Mn2ZrTiO6 [R3], neutral Mn-on-Ti antisite, 40-atom cell, from the pure elements by DFT-PBEsol => formation enthalpy 4.10 eV
ZrTiN2I2 [Pmm2], two-dimensional crystal, 1 layer by r2SCAN+rVV10 (remark: doubtful) => CBM depth below vacuum 4.95 eV
germanium nitride (Ge3N4) [I-43d], C atom occupying a N lattice site, 1 in 16 by PBE+D3 => total magnetization of the cell 1 μ_B, maximum site-projected spin moment 0.761 μ_B
In3Al2AsP4 [Cm] by SevenNet-0 (machine-learned potential) => bulk elastic modulus 64 GPa